{"compound": "Ca2InPN4", "space_group": "#31", "method": "r2SCAN", "computed minimum direct energy gap [eV]": 1.30}
{"compound": "CaLaCo4Ge4", "space_group": "P4/mmm", "system": "(103) surface", "method": "r2SCAN", "surface energy σ [J m-2]": 1.1}
{"compound": "(201) Rh5Ga2As surface", "space_group": "#55", "method": "r2SCAN", "vacuum work function [eV]": 4.8}
{"compound": "ScIr2In", "space_group": "Fm-3m", "system": "(110) surface", "method": "r2SCAN", "vacuum work function [eV]": 4.4}
{"compound": "MgAgAs-type TiPtGe", "method": "r2SCAN+rVV10", "rigidity modulus [GPa]": 68, "elastic modulus [GPa]": 181}
{"compound": "CaSb2Te4", "space_group": "#166", "method": "HSE06", "computed minimum direct energy gap [eV]": 1.05, "computed SOC-corrected band gap [eV]": 0.73}
{"compound": "Zr2Co2Al", "space_group": "#71", "method": "r2SCAN", "ΔEf [eV per atom]": -0.4}
{"compound": "Ba3CaZr4O12", "space_group": "I4mm", "system": "(100) surface", "method": "r2SCAN+rVV10", "remark": "from the mean of two faces 1.5 eV apart", "EA (semi-local DFT) [eV]": 1.08, "semilocal ionisation potential IP = E_vac − EV [eV]": 4.86}
{"compound": "Ba8Zn15BeO24", "space_group": "#42", "method": "r2SCANh", "computed SOC-corrected band gap [eV]": 3.15, "theoretical density [g/cm^3]": 6.56, "decomposition energy ΔEd (compound minus competing phases) [meV/atom]": 49}
{"compound": "Sr3Fe2O5", "space_group": "#71", "method": "HSE06", "computed minimum direct energy gap [eV]": 2.28}
{"compound": "AgCd2InS4", "space_group": "#8", "method": "r2SCAN+rVV10", "ΔEf [eV per atom]": -0.7}
{"compound": "Bi2MoO6", "space_group": "#64", "method": "r2SCAN", "computed band gap [eV]": 0.5, "experimental value": "Bi2MoO6 (Pca21): band gap = 2.7 eV (direct, approximate)"}